| compound | space group | functional | result |
|---|---|---|---|
| tetragonal BiLaCaSrO$_6$ | P-4n2, tetragonal | r2SCAN with spin–orbit coupling | valence-band spin-splitting energy 0.00 meV; conduction-band spin splitting Δ$_c$ 0.00 meV |
| cubic Ag$_2$CuMg | Fm-3m, cubic | r2SCAN | formation energy from the elements -0.04 eV/atom |
| monoclinic C$_7$H$_3$Br$_2$N | C2/m, monoclinic | r2SCAN+rVV10 | electron effective mass m* 8.20 m₀ |
| tetragonal Pt$_{12}$Pd$_3$Ru | P4/mmm, tetragonal | r2SCAN | m(Ru) 1.75 Bohr magnetons |
| orthorhombic AmIBr | Pnma, orthorhombic | r2SCAN+rVV10 shifted to the HSE06 gap | refractive index n along [100] at λ = 589 nm 2.44; n$_b$(589 nm) 2.48; index of refraction along c at a wavelength of 589 nm 2.43 |
| Ag2PbSnF8 | P2/m | r2SCAN | mean atomic volume 15.2 Å3/atom |
| monoclinic AgSbS$_2$ (silver antimony disulfide) | P2$_1$/m, monoclinic | r2SCAN+rVV10 | hole DOS effective mass 1.7 m₀; effective density of states in the valence band at 300 K 5.3e+19 cm⁻³; ΔE(VB1–VB2) 0.41 eV |
| CoF2 | P42/mnm | r2SCAN+U | net magnetic moment μ 0.00 μ_B/atom |
| monoclinic In$_3$ZnMg$_6$ | P2$_1$/m, monoclinic | r2SCAN | mean atomic volume 21.6 Å3/atom |
| orthorhombic Au$_2$RhTa | Pmma, orthorhombic | r2SCAN | elastic constant C$_{11}$ 237 GPa; elastic constant C$_{12}$ 166 GPa; elastic constant C$_{13}$ 132 GPa; elastic constant C$_{22}$ 213 GPa; elastic constant C$_{23}$ 165 GPa; elastic constant C$_{33}$ 258 GPa |
| tetragonal Rh$_4$Mg$_4$Ca$_5$ | I4/m, tetragonal | r2SCAN | N(E$_F$) 0.38 per eV per atom |
| tetragonal Al$_2$RuCo | P4/mmm, tetragonal | r2SCAN | maximum ρλ over the transport axes 14.7 ×10⁻¹⁶ Ω m² |
| cubic LuRa$_2$AsO$_6$ | Fm-3m, cubic | r2SCAN | electron effective mass for density of states calculations 0.35 m₀; 300 K effective density of conduction-band states N$_C$ 5.2e+18 cm⁻³; gap to the next-higher conduction band 2.49 eV; m$_h$* 3.2 m₀; hole DOS effective mass 14 m₀; effective density of states in the valence band at 300 K 1.3e+21 cm⁻³ |
| tetragonal Sn$_4$Ir$_3$RhLa$_2$ | P-4m2, tetragonal | r2SCAN | L* 75; a* coordinate in CIELAB color space 0.00; b* coordinate in CIELAB colour space 3; chroma C* 3 |
| CrTiF₆ | I4/mmm, No. 139 | HSE06 | computed E$_g$^dir 1.78 eV |
| rhombohedral Al$_2$CuPt$_4$Y | R-3m, rhombohedral | r2SCAN | plasma frequency ω$_p$ 4.83 eV; rms Fermi velocity ⟨v_F²⟩^(1/2) 5.85 ×10⁵ m/s; ρ$_{0λ}$ product 14.3 ×10⁻¹⁶ Ω m²; smallest principal plasma frequency 3.25 eV; ħω_p (max) 5.45 eV; resistivity scaling figure of merit ρλ for the best axis 11.2 ×10⁻¹⁶ Ω m² |